Calculations on InBi3SSeTe4 (Cm) with HSE06+D3(BJ) yield a theoretical bandgap energy of 0.97 eV. With HSE06, we obtain for AgAl$_{5}$ (P-3m1, No. 164) a theoretical bandgap energy of 0.00 eV. Calculations on the (110) surface of Ta3Nb4 (I4/mmm) (11.6 Å film) with BEEF-vdW yield a theoretical bandgap energy of 0.00 eV. Calculations on Ta$_{2}$WMn (Fm-3m, No. 225) with PBEsol yield a theoretical bandgap energy of 0.00 eV. With optPBE-vdW, we obtain for Y2VIr2Rh (C2/m) a theoretical bandgap energy of 0.00 eV. Measurements on BeS (F-43m) find a band gap of 5.5 eV. With HISS, we obtain for zinc-blende beryllium sulfide (F-43m, No. 216) a theoretical bandgap energy of 4.58 eV. With HSE06, we obtain for RbTlCdSe$_{2}$ (C2/m, No. 12) a theoretical bandgap energy of 1.97 eV. Calculations on Y$_{2}$CuGa(110) surface (Fm-3m, No. 225) (7.4 Å thin film) with mBEEF yield a theoretical bandgap energy of 0.00 eV. With HSE06, we obtain for the (110) surface of Ru3B (Cmcm) (8.0 Å film) a theoretical bandgap energy of 0.00 eV. Calculations on Mg2Zr2Ti (I4/mmm) with LDA yield a theoretical bandgap energy of 0.00 eV. Calculations on the (110) surface of IrGe2 (Fm-3m) (4.2 Å film) with r2SCAN yield a theoretical bandgap energy of 0.00 eV. With HSE06, we obtain for SrLaSi$_{3}$(001) surface (Cmcm, No. 63) (14.1 Å thin film) a theoretical bandgap energy of 0.00 eV. Calculations on a (100)-oriented film of WRh$_{2}$Co (~8 Å thick ({0001} of the parent hexagonal lattice), outermost Co replaced by Cu) with HSE06 yield a theoretical bandgap energy of 0.00 eV. Calculations on the (10-11) face of KSnF$_{3}$ (potassium trifluorostannate(II)) (R-3, No. 148) (5.3 Å thin film) with HISS yield a theoretical bandgap energy of 5.29 eV. Calculations on Hf3Co2Cu2Au (Ama2) with HSE06 yield a theoretical bandgap energy of 0.00 eV. Calculations on a (100)-oriented film of La$_{3}$Ir (thickness ≈ 11 Å) with PBEsol yield a theoretical bandgap energy of 0.00 eV.